Q: What does r²SCAN+rVV10 give for the (11-20) face of ordered Mg0.5Zn0.5Te in #160 (MgZnTe2 termination above MgZnTe2)?
A: The tensile surface stress averaged over directions is 0.4 N/m.

Q: What does r²SCAN+U give for the (101) face of K2NaNiF6 in #139 (half a layer of Na termination above K)?
A: The tensile surface stress averaged over directions is 0.0 N/m.

Task: estimate the r2SCAN result for the (112) face of AgPd(SO4)2 in #12 (O termination above O).
Answer: tensile surface stress averaged over directions 1.0 N/m

Task: estimate the r²SCAN+rVV10 result for the (001) surface of RbNaS in P4/nmm (ending in Rb over S).
Answer: tensile surface stress averaged over directions 0.5 N/m

Q: What does r²SCAN+rVV10 give for the (110) face of LaAuSe2 in #57 (Se termination above La)?
A: The tensile surface stress averaged over directions is 0.8 N/m.

Task: estimate the r²SCAN+rVV10 result for the (010) face of K6Si2OS6 in #14 (K termination above S and K).
Answer: tensile surface stress averaged over directions 0.2 N/m

Q: What does r2SCAN give for the (132) face of high-temperature trivanadium pentoxide in #15 (V3O5 termination above V3O5)?
A: The tensile surface stress averaged over directions is 0.3 N/m.

Task: estimate the r2SCAN result for the (110) face of L12 triiron aluminide (half a layer of Fe termination above FeAl).
Answer: tensile surface stress averaged over directions 2.1 N/m

Task: estimate the r2SCAN result for the (001) face of cobalt digermanide (CoGe2) in #64 (half a layer of Ge termination above Ge).
Answer: tensile surface stress averaged over directions -0.3 N/m

Q: What does r2SCAN give for the (112) face of CaPd2F11 in #140 (F termination above 2 F, 2 F and Pd) (remark: The work function lies outside the usual range, so it may be wrong)?
A: The tensile surface stress averaged over directions is 1.1 N/m.

Task: estimate the r2SCAN result for the (110) surface of Ag3BiSe4 in C2/m (ending in half a plane of Ag over 2 Se).
Answer: tensile surface stress averaged over directions -0.2 N/m

Task: estimate the r2SCAN result for the (110) face of BaMn3O6 in #12 (BaO termination above 2 O).
Answer: tensile surface stress averaged over directions 1.9 N/m

Task: estimate the r2SCAN result for the (001) surface of YPtGa in Pnma (ending in Y over Pt).
Answer: tensile surface stress averaged over directions 1.8 N/m

Q: What does r2SCAN give for the (10-10) face of Sr3CrN3 in #176 (Sr termination above N and Sr)?
A: The tensile surface stress averaged over directions is 1.1 N/m.

Q: What does r²SCAN+rVV10 give for the (110) surface of rock-salt CaTe in Fm-3m (ending in half a plane of CaTe over CaTe)?
A: The tensile surface stress averaged over directions is 0.4 N/m.

Q: What does r2SCAN give for the (10-1) face of Y4Mg3Ru2 in #10 (half a layer of Mg termination above YMg)?
A: The tensile surface stress averaged over directions is 0.1 N/m.